DFT results

Compound, System, Functional, Remark, "E_ads − E_ads(clean surface), positive if weaker [eV]"
Mo(N(CH3)2)4 adsorbed on Mo(110) precovered with 11.4 Si per nm², slab area 1.75 × 10⁻¹⁴ cm² per cell, RPBE//rev-vdW-DF2, "the same calculation in rev-vdW-DF2 missed its lab check on clean surfaces; includes a transfer of charge that depends on the cell, and is probably overstated; an adsorbed state may be short-lived; it binds differently on the clean surface", 0.21
H adsorbed on the Ru(0001) surface with 1.9 preadsorbed EtCp ligands per nm², slab area 1.59 × 10⁻¹⁴ cm² per cell, RPBE//rev-vdW-DF2, the same calculation in rev-vdW-DF2 missed its lab check on clean surfaces; the clean surface's cell may differ in width, 0.03
Ni(CH2CHCH2)Cp adsorbed on Al/Ni-terminated NiAl(110) precovered with 0.6 Ni(Cp) per nm², 1.64 nm² cell, RPBE//rev-vdW-DF2, the same calculation in rev-vdW-DF2 missed its lab check on clean surfaces; the clean surface's cell may differ in width, 0.12
RhCl(PF3)2 adsorbed on Rh(111) with a precoverage of 6.4 CH3 nm⁻², slab area 1.57 × 10⁻¹⁴ cm² per cell, rev-vdW-DF2, this method missed its lab check on clean surfaces; it may split as it lands, 0.51
atomic H adsorbed on Ir(111) precovered with 2.5 (MeCp) per nm², slab area 1.61 × 10⁻¹⁴ cm² per cell, RPBE//rev-vdW-DF2, the same calculation in rev-vdW-DF2 missed its lab check on clean surfaces; the clean surface's cell may differ in width, 0.17